Calculated properties

## W-site Mg in amorphous W39Si23N38, sample mean, one value per site
RPBE on r2SCAN geometries results
remark: not checked against measurements; a learned potential made the glass
substitution energy with bulk Mg and bulk W as reference states: -0.40 eV

## substitutional F on the O site in amorphous In-Ga-O (In:Ga = 2:1), at an O site with original Ga–O bonds of 1.87 and 1.89 Å and In–O bonds of 2.41 and 2.47 Å
HSE06 hybrid DFT results
remark: a learned potential made the glass; not checked against measurements; one site in one model; includes a lasting rearrangement of the glass
Fermi level, counted upwards from the conduction band minimum, at which the ion takes two electrons and parts into a neutral O vacancy and a distant ion (charge +1): 0.97 eV

## Zn_Cu substitutional defect at the Σ5(210)[001] STGB in fcc Cu, 30-site bicrystal, 3.6 Å wide at its narrowest, GBs every 12 Å, one Zn atom per 0.14 nm² of GB, strained along the GB normal at 0 K with lateral lattice constants fixed, ε = 0 at the pristine bicrystal length, positive = tensile
r2SCAN meta-GGA results
normal stress at 0% strain: -1.9 GPa
normal stress at 3% strain: 3.4 GPa
normal stress at 6% strain: 7.7 GPa
normal stress at 9% strain: 11.6 GPa
normal stress at 12% strain: 14.7 GPa
normal stress at 15% strain: 16.9 GPa

## Si3H8* → SiH3SiH2SiH2* + H* on Ni/Si-terminated NiSi(111) with 1.9 (Cp) per nm² already adsorbed, supercell area of 1.54 nm²
optB88-vdW//rev-vdW-DF2 results
remark: the same calculation in rev-vdW-DF2 missed its lab check on clean surfaces' barriers; getting through the layer probably has a higher barrier; the clean surface's cell may differ in width
ΔETS relative to the clean surface (gas-phase reference for both): 0.04 eV

## gas-phase formation of MoH2(O)2 and AlH2Br from MoH(O)2Br and AlH3 via ligand exchange
PBE0-D3(BJ)//ωB97X-D3(BJ) results
remark: not checked against measurements
enthalpy change of the reaction at 298 K: -6.0 kJ/mol

## HZO (Pc), Al_Zr-H_i pair, polar orthorhombic phase, Hf and Zr in alternate (001) planes, charge -1, spin 1/2, about C1 symmetry, nucleus: Zr with 7 O at 2.06 to 2.28 Å, 3.47 Å from the atom with the most spin
HSE06 hybrid DFT results
remark: hardly checked against measurements for such a metal; this charge is never the stable one; much of the isotropic part may be the PAW potential's error; the isotropic part is numerically unsure by about 3 MHz; the orbital term is left out, and may be large; the isotropic part lacks core polarization
a_iso(⁹¹Zr): 9.80 MHz

## oxidation of the Ge–Si bond in SiGe (modeled as the cluster GeH2(SiH3)-SiH3) by H2O2 together with H3O⁺ in water, one-step oxidation mechanism, with 3 additional explicit waters, etchant as a preformed complex at 1 M
ωB97M-V/SMD//B3LYP-D4 results
remark: this method missed its lab check; ωB97M-V's barriers for Ge and SiGe are far above those from measured etch rates
in vacuo electronic energy contribution to the free energy of activation at 25 °C: 113.2 kJ/mol
contribution of implicit solvation to the free energy of activation at 25 °C: -35.3 kJ/mol
zero-point component ΔE_ZPE of the Gibbs activation energy at 25 °C: 1.1 kJ/mol
thermal correction to ΔH‡ at 25 °C (ZPE not included): -0.6 kJ/mol
−TΔS‡ at 25 °C: 52.1 kJ/mol

## association complex formed by TiHI3 and AlH3 in the gas phase before they exchange ligands to yield TiH2I2 and AlH2I, S = 0
ωB97X-D3(BJ) results
Mayer bond order (MBO) of the additional H–Al bond linking the reactants: 0.57
sum of Hirshfeld charges on the atoms of the first reactant: -0.19 e

## amorphous In-Zn mixed oxide with a molar In-to-Zn ratio of 1:5, In atom (with a share of the trapped electrons; neighbours O at 2.16, 2.17 and 2.21 Å; nearest metal Zn at 2.77 Å; 1.7 Å from the defect) at an O vacancy (charge 0; the missing O was bonded to 2 In and 2 Zn; nearest metals In at 1.7 Å, Zn at 1.9 Å, Zn at 2.1 Å, In at 2.9 Å and Zn at 3.2 Å)
LAK on r2SCAN geometries results
remark: such values missed their lab check, which had only other elements; a learned potential made the glass; it may ionize in a larger cell
indium-115 quadrupolar coupling C_Q: 332 MHz
electric-field-gradient (EFG) asymmetry η: 0.38

## OH-terminated Si(111) (one OH per surface Si atom), band of the rock of CH3 bonded to Si (mixed with the antisymmetric Si-C stretch of CH3 bonded to Si; the 2nd highest in wavenumber of 3 such; 2 modes per cell) at the reacting site after the step O-H* + SiMe3(NMe2) → O-SiMe3* + HNMe2, 1.2 nm² surface cell
DFT (PBEsol) results
remark: not checked against measurements; an idealized termination; the product may have lower forms; rough, from few k-points
absolute IR intensity A per cell (E ∥ surface, both directions summed): 82 km/mol

## TiSi2 (Cmcm), interstitial C next to a vacancy of Ti
RPBE + defect scattering theory results
remark: not checked against measurements; only metastable, as the same atoms are lower as a pair
orientationally averaged specific residual resistivity (dilute limit): 60.7 μΩ cm per at.%

## amorphous Ga-Zn mixed oxide with a molar Ga-to-Zn ratio of 1:2, Ga atom (bonded to 4 O; 2.70 Å from the defect) at interstitial H (charge -1; as H on metal; nearest metals Zn at 1.7 Å, Ga at 1.7 Å, Ga at 2.7 Å, Zn at 2.8 Å and Zn at 3.1 Å)
LAK on r2SCAN geometries results
remark: such values missed their lab check; a learned potential made the glass; usually not the lowest form at this charge
quadrupole interaction constant C_Q of the ⁷¹Ga nucleus: 15.3 MHz

## amorphous multicomponent oxide with In, Ga and Zn cations in a mole ratio of 1:4:1, Ga atom (bonded to 5 O at 1.87 to 2.03 Å), pristine structure from quench run 8
r2SCAN meta-GGA results
remark: such values missed their lab check; a learned potential made the glass
quadrupole interaction constant C_Q of the ⁷¹Ga nucleus: -13.3 MHz
electric-field-gradient (EFG) asymmetry η: 0.32

## Ti-site Ga in amorphous Ti42C17N41, sample mean, one value per site
r2SCAN meta-GGA results
remark: not checked against measurements; a learned potential made the glass; sites were chosen for an easy hop of the host's atom
binding energy with an adjacent titanium vacancy, positive when binding is favorable: 0.32 eV

## amorphous Ga-Zn oxide (Ga:Zn = 5:1), O atom (bonded to 2 Ga and 1 Zn; 3.26 Å from the defect) at interstitial H (charge +1; as a hydroxyl; nearest metals Ga at 2.4 Å, Ga at 2.4 Å, Ga at 2.8 Å, Ga at 3.0 Å and Ga at 3.1 Å)
r2SCAN meta-GGA results
remark: not checked against measurements; a learned potential made the glass; without the cell's charged background, about 0.2 eV higher per unit of positive charge; with the core hole its sign may differ
initial-state O 1s binding energy relative to the average for oxygen in the defect-free film: 0.29 eV
O 1s binding energy shift in the initial-state approximation, relative to the same atom without the defect: 0.03 eV

## zirconium silicate (I4_1/amd), Be_Zr center
DD-RSH-CAM results
remark: a charge may not be stable
ZPL position for electron capture by a center of charge -1: 5.39 eV
reorganisation energy λ for electron capture by a centre of charge -1: 1.62 eV
mean phonon energy of the q → q − 1 electron-capture transition with q = -1: 84 meV
lower-bound Huang-Rhys factor for capture of an electron by the defect with charge -1: 19.4
classical electron capture barrier ΔEb (initial charge -1): 2.19 eV
luminescence band maximum for radiative capture of an electron by the defect with charge -1: 3.77 eV

## hydroxylated m-HfO2(-111) (2.3 terminal OH nm⁻², 2.3 bridging OH nm⁻²), reaction O-Zr(C5H5)(NMe2)2* + H2O → O-Zr(C5H5)(NMe2)(OH)* + HNMe2 (co-reactant's ligand exchange; following O-H* + ZrCp(NMe2)3 → O-Zr(C5H5)(NMe2)2* + HNMe2; the grafted Zr is bonded to two O of the surface), 1.31 nm² supercell
HSE06-D3(BJ)//r2SCAN+rVV10 results
remark: r2SCAN+rVV10 missed its lab check on barriers; a higher saddle may lie on the way; the barrier may be largely the molecule's release from another site
surface reaction barrier from the adsorbed reactant, E_act: 2.13 eV
ΔETS with reactants at infinite separation as reference: 0.88 eV
reverse barrier from the adsorbed products: 0.83 eV

## Mo(110) with adsorbed SiBrCH3
optB88-vdW//rev-vdW-DF2 results
remark: the same calculation in rev-vdW-DF2 missed its lab check; some starts fell apart, so it may be short-lived
energy of formation from CH4(g), SiH4(g), HBr(g) and H2(g): -1.85 eV

## amorphous In-Zn mixed oxide with a molar In-to-Zn ratio of 1:3, mean spectrum of 8 random O atoms, quenched structure 7, no defects, broadening of 1 eV, energy axis shifted so the ZnO peak matches experiment
r2SCAN with half a core hole results
remark: not checked against measurements; a learned potential made the glass
peak photoabsorption cross section in the single-peaked O K-edge spectrum: 1.04 Mb

## Al7BN8 (Cm), Pd on B's site, an ordered alloy
HSE06 hybrid DFT results
nearest-neighbor Pd-N distance (charge state +1): 2.01 Å
distance of the Pd atom from the lattice site, charge +1: 0.24 Å
nearest-neighbor Pd-N distance (charge state 0): 2.10 Å
distance of the Pd atom from the lattice site, charge 0: 0.11 Å
nearest-neighbor Pd-N distance (charge state -1): 2.16 Å
distance of the Pd atom from the lattice site, charge -1: 0.18 Å

## gas-phase dissociative ionization e⁻ + AlBr3(PMe3) → AlBr2(PMe3) + Br⁺ + 2 e⁻
CCSD(T)//ωB97X-D3(BJ) results
remark: not checked against measurements
thermochemical onset at 0 K: 16.20 eV

## MoO2Cl2 on the pristine SrO-terminated (001) surface of tetragonal SrTiO3, not dissociated, surface concentration 0.83E14 cm-2
r2SCAN+rVV10 results
remark: the real surface's reconstruction is left out
length of the shortest adsorbate-to-surface Cl-Sr bond: 2.98 Å
length of the shortest adsorbate-to-surface O-Sr bond: 2.57 Å
length of the shortest adsorbate-to-surface Mo-O bond: 1.78 Å
largest Mo-Cl bond length change upon adsorption: 0.248 Å
largest Mo-O bond length change upon adsorption: 0.054 Å

## bare (111)-oriented Rh, band of the in-plane vibration of H bonded to three Rh (the higher in wavenumber of 2 such; 5 modes per cell) at the reacting site before the step SiH3* → SiH2* + H* (earlier: SiH4 dissociates at its bond to H), 1.0 nm² surface cell
r2SCAN+rVV10 results
remark: such values missed their lab check in r2SCAN+rVV10; two H had left the Si atom beforehand, which the equation doesn't show
lowest harmonic frequency in the band: 709 1/cm
maximum harmonic wavenumber among the band's modes: 770 1/cm

## aqueous [Ir(C2H3O2)(H2O)5]²⁺ ion, octahedral, singlet, ligand bound by 1 carboxyl O; ligand, in any protonation state: acetate
ωB97M-V/SMD//B3LYP-D4 with no outer waters results
HOMO energy: -10.072 eV
lowest unoccupied MO energy (orbital may be spatially diffuse): 0.348 eV
implicit solvation energy: -939.8 kJ/mol
dipole moment about the center of mass: 8.83 D